{"compound": "bond scission of adsorbed CH₃CH(CH₃)CH(CH₃)CH₃ that gives CH₃CH(CH₃)C(CH₃)CH₃* and H* on ruthenium (0001)", "method": "rev-vdW-DF2", "remark": "not checked against measurements", "reaction energy at infinite separation of the adsorbed species [eV]": 0.07}
{"compound": "the reaction Rh(acac)3* + H* → Rh(acac)2* + Hacac* on Rh(111)", "system": "Hacac: acetylacetone (enol), acac: acetylacetonate", "method": "optB88-vdW//rev-vdW-DF2", "remark": "this method puts whole depositions too far uphill", "reaction energy at infinite separation of the adsorbed species [eV]": -1.02}
{"compound": "HBr* → Br* + H* on Br-precovered Mo(110) (6.2 Br atoms/nm²)", "system": "slab cell with a surface area of 1.12 nm²", "method": "RPBE//rev-vdW-DF2", "remark": "not checked against measurements", "reaction energy at infinite separation of the adsorbed species [eV]": -2.07}